{"formula": "BaPd2Sn2", "sg": "C2/m", "xc": "MACE-MPA-0 (machine-learned potential)", "remark": "without LO-TO splitting", "highest optical phonon frequency at Γ [1/cm]": 164}